DFT-PBE predicts that Co2PBr (P-6m2) (-1.5% biaxial strain in the (0001) plane, other dimensions held) has an average nearest-neighbor distance of 2.332 Å, a shortest Br–neighbor distance in the first coordination shell of 2.678 Å and a maximum first-shell bond length around bromine of 2.678 Å.